Simulation summary

Within GGA-PBEsol, F6 Fe1 Pt1 in R$\bar{3}$ is found to have a magnetic moment of 0.50 μB/atom.
C1 Ru1 Ta1 in P$\bar{6}$2m (lattice fixed to that of ZrRuC) was studied in r2SCAN meta-GGA, where its density of states within about 0.2 eV of the Fermi level equals 0.553 states/eV per atom.
Ca1 Cd2 Ga2 N4 in Cm was studied in evGW@r²SCAN, where its theoretical band gap equals 0.97 eV.
Cl1 K2 O1 Rb1 in P4/mbm was studied in GGA-PBEsol, where its electron effective mass equals 0.38 m_e.
Al1 In5 Sb6 in R3 was studied in SevenNet-0 (machine-learned potential), where its shear modulus (Hill average) equals 12.44 GPa, its Young's modulus (Hill average) equals 33.69 GPa, its elastic constant C11 equals 55.79 GPa, its elastic constant C12 equals 31.52 GPa, its elastic constant C13 equals 27.74 GPa and its elastic constant C33 equals 60.33 GPa.
Within BEEF-vdW, Li1 S5 Se3 in P1 is found to have a formation energy of -0.12 eV/atom.
Within SCAN, Mo1 Nb2 Ti1 in F$\bar{4}$3m is found to have a density of states within about 0.2 eV of the Fermi level of 1.478 states/eV per atom and a mean Fermi velocity of 4.484 10⁵ m/s.
In3 Mg1 Sr2 in Cm was studied in AM05, where its volume equals 29.5 Å³/atom.
Within r2SCAN meta-GGA, Fe2CoZn in P4mm is found to have a density of states within about 0.2 eV of the Fermi level of 0.274 states/eV per atom, a mean Fermi velocity of 5.836 10⁵ m/s, a spin polarisation near the Fermi level of 10.81 % and a largest spin moment on one atom of 2.879 μB.
Al1 B1 Ga2 Sb4 in P$\bar{4}$2m was studied in DFT-LDA, where its formation energy equals 0.09 eV/atom.
ordered In$_{0.5}$Ga$_{0.5}$N in P$\bar{4}$m2 was studied in r2SCAN meta-GGA, where its lattice constant a equals 3.345 Å, its lattice constant c equals 4.798 Å, its density equals 6.575 g/cm³, its mean distance to the nearest neighbour equals 2.020 Å, its shortest distance from In to its first shell of neighbours equals 2.145 Å and its longest distance from In to its first shell of neighbours equals 2.145 Å.
Within mTASK, Mg1 Po1 Te1 Zn1 in Cc is found to have an electron effective mass of 0.18 m_e.
Cs2 I1 K1 O1 in P4/mmm was studied in r²SCAN+D4, where its formation energy equals -1.46 eV/atom.
Within PET-OMAD-S (machine-learned potential), Al1 C2 Ta2 Zr1 in P6$_3$/mmc is found to have a bulk modulus of 184 GPa.
Au1 Ba2 Cu1 P2 in P$\bar{6}$m2 was studied in PET-OMat-S (machine-learned potential), where its volume equals 25.2 Å³/atom.
Within EV93, Cu1 K4 P2 S8 in P$\bar{1}$ (remark: doubtful) is found to have an electron effective mass of 4.51 m_e.
Cl6 In2 Ti1 in C2/m was studied in rVV10, where its lowest optical phonon at the zone centre (negative if imaginary) equals 10.93 cm⁻¹.
Within r²SCAN-L, C4 Hf1 Nb2 Ta1 in Pmmm is found to have a volume of 11.5 Å³/atom.
Cs2Cu2Cl2IBr in Amm2 (+1.5% uniaxial strain along [001]) was studied in optPBE-vdW, where its volume equals 32.9 Å³/atom.
Al2 Ga2 S1 Te5 in Cm was studied in r²SCAN+D3(BJ), where its volume equals 28.2 Å³/atom.
Within vdW-DF3-opt2, N4 Ti1 V1 Zr2 in P3m1 is found to have a volume of 10.5 Å³/atom.
Ba1 F5 Y1 in P4/mmm (-2.25% equibiaxial strain in (001), other strain components zero) was studied in SevenNet-l3i5 (machine-learned potential), where its energy relative to the unstrained cell equals 11.26 meV/atom and its mean in-plane stress, positive in tension equals -5.723 GPa.
K7TaO6 in R3 was studied in HSE06+BSE, where its binding energy of the lowest direct exciton equals 0.749 eV and its refractive index at 589 nm with excitons equals 1.921.
Within r2SCAN meta-GGA, C1 Ge2 Si5 in Cmm2 is found to have a density of states within about 0.2 eV of the Fermi level of 0.048 states/eV per atom.